First-principles data

Compound & Space group & Method & Mean spacing of the layers [Å] \\
\hline
Sb5 Sc1 Se6 Te3 & Cm & HSE06+D3 & 9.896 \\
Hf1 S1 Se1 & C2/m & r2SCAN+D3(BJ) & 6.078 \\